| crystal | space group | theory | result |
|---|---|---|---|
| Ti6IrCu | I4/mmm | DFT-r2SCAN | ħω_p (intraband, unscreened) 2.99 eV; minimum unscreened ħω_p over polarizations 2.63 eV; lowest plasmon frequency 16.79 eV; −Re(ε)/Im(ε) at a wavelength of 633 nm 0.17; solar absorptivity of the opaque material 39 %; VLT (10 nm film) 22 % |
| Sr3In3Ga2 | Cmcm | DFT-r2SCAN | ħω_p (intraband, unscreened) 2.64 eV; minimum unscreened ħω_p over polarizations 2.04 eV; lowest plasmon frequency 11.05 eV; solar absorptivity of the opaque material 44 %; VLT (10 nm film) 16 %; spectral width of the indefinite-permittivity range 0.00 eV |
| Pt2AgSn | P4/mmm | DFT-r2SCAN | ħω_p (intraband, unscreened) 6.16 eV; minimum unscreened ħω_p over polarizations 5.22 eV; lowest plasmon frequency 20.06 eV; −Re(ε)/Im(ε) at a wavelength of 633 nm 0.03; solar absorptivity of the opaque material 41 %; VLT (10 nm film) 26 % |
| W4Mo | I4/m | DFT-r2SCAN | ħω_p (intraband, unscreened) 7.34 eV; lowest plasmon frequency 10.47 eV; solar absorptivity of the opaque material 38 %; VLT (10 nm film) 16 %; spectral width of the indefinite-permittivity range 0.00 eV; absorptive part ε_2 of the interband dielectric function averaged from 800 to 2500 nm 21 |